First-principles data

crystal; case; theory; remark; result
La/Mo co-substituted Pca2₁ HfO2 (La on 6.25% of cation sites, Mo on 3.12% of cation sites); zero stress, single Hf29La2MoO64 SQS, homogeneous polarization switching via the tetragonal phase; PBEsol; not checked against measurements; "ΔE_sw (switching barrier) 45.5 meV per formula unit; ΔE(reversed − initial), same dopant site occupancy -10.8 meV per formula unit; P_s along c (ΔP/2) 51.5 μC/cm²"
polar orthorhombic (Pca21) ZrO2 with C on 3.12% of the cation sites; stress-free, one quasi-random Zr31CO64 cell, uniform polarization reversal with the polar and spacer layers swapping roles; r2SCAN; not checked against measurements; "ΔE_sw (switching barrier) 66.2 meV per formula unit; ΔE(reversed − initial), same dopant site occupancy 52.9 meV per formula unit; P_s along c (ΔP/2) 44.5 μC/cm²"
wurtzite GaN with Sc on 66.7% of the cation sites; stress-free, one quasi-random Sc32Ga16N48 cell, uniform polarization reversal through the layered hexagonal structure; HSE06 on r2SCAN+rVV10 geometries; not checked against measurements; ΔE_sw (switching barrier) 10.6 meV per formula unit
wurtzite GaN with Zn on 25% of the cation sites and Hf on 25% of the cation sites; stress-free, one quasi-random Ga24Zn12Hf12N48 cell, uniform polarization reversal through the layered hexagonal structure; LDA; not checked against measurements; "ΔE_sw (switching barrier) 184.2 meV per formula unit; ΔE(reversed − initial), same dopant site occupancy -4.6 meV per formula unit; P_s along c (ΔP/2) 117.6 μC/cm²"
polar orthorhombic (Pca21) ZrO2 with Ce on 25% of the cation sites; zero stress, one Zr24Ce8O64 SQS supercell, best unconstrained minimum-energy path found for switching 32 f.u.; r2SCAN; "not checked against measurements; the polar phase is strongly distorted; its saddle is one of uniform reversal"; ΔE_sw (switching barrier) 2.9 meV per formula unit
polar orthorhombic (Pca21) HfO2 with 50% Zr on the cation sites, the dopants filling adjacent cation planes in turn, normal to the a axis; Hf16Zr16O64 cell at zero stress, coherent polarization reversal via the tetragonal structure; LDA; not checked against measurements; "ΔE_sw (switching barrier) 56.2 meV per formula unit; ΔE(reversed − initial), same dopant site occupancy 0.0 meV per formula unit; P_s along c (ΔP/2) 56.8 μC/cm²"
Pca2₁ HfO2 with 6.25% Y on cation sites, compensated by vacancies on 1.56% of O sites; zero stress, one Hf30Y2O63 SQS supercell, best unconstrained minimum-energy path found for switching 32 f.u.; r2SCAN; not checked against measurements; ΔE_sw (switching barrier) 55.7 meV per formula unit
Pca2₁ Hf0.5Zr0.5O2 with 6.25% Y on cation sites, compensated by vacancies on 1.56% of O sites; (001)-oriented film at 0% epitaxial strain, biaxial, one Hf15Zr15Y2O63 special quasirandom structure, uniform switching in which polar layers become spacers and vice versa; LDA; not checked against measurements; "ΔE_sw (switching barrier) 45.7 meV per formula unit; ΔE(reversed − initial), same dopant site occupancy 18.7 meV per formula unit; P_s along c (ΔP/2) 51.1 μC/cm²"
polar orthorhombic (Pca21) ZrO2 with Y on 6.25% of the cation sites and Ta on 6.25% of the cation sites; (001) film at -2% biaxial strain, one quasi-random Zr28Y2Ta2O64 cell, uniform polarization reversal through the tetragonal structure; r2SCAN; not checked against measurements; "ΔE_sw (switching barrier) 41.4 meV per formula unit; ΔE(reversed − initial), same dopant site occupancy -3.8 meV per formula unit; P_s along c (ΔP/2) 57.9 μC/cm²"
wurtzite Al0.67Sc0.33N with Ga on 25% of the cation sites; stress-free, one quasi-random Al20Sc16Ga12N48 cell, uniform polarization reversal through the layered hexagonal structure; HSE06 on r2SCAN+rVV10 geometries; not checked against measurements; ΔE_sw (switching barrier) 138.7 meV per formula unit
wurtzite Al0.67Sc0.33N with Gd on 16.7% of the cation sites; stress-free, one quasi-random Al24Sc16Gd8N48 cell, lowest unconstrained path found for polarization reversal in 48 formula units; PBEsol; not checked against measurements; ΔE_sw (switching barrier) 42.3 meV per formula unit
Pca2₁ ZrO2 with 3.12% Ca on cation sites, compensated by vacancies on 1.56% of O sites; film orientation (111), 0% biaxial strain, single quasi-random Zr31CaO63 supercell, lowest unconstrained path located for switching 32 formula units; r2SCAN+rVV10; not checked against measurements; ΔE_sw (switching barrier) 27.2 meV per formula unit